Calculated properties

Formula & Symmetry & Case & Method & Atomic volume [Å^3/atom] \\
\hline
FeCoNi & P3m1 & +0.5% biaxial strain in the (0001) plane & DFT (PBE) & 11.2 \\
hexagonal Al$_2$PSb & P-6m2, #187 & - & DFT-LDA & 24.2 \\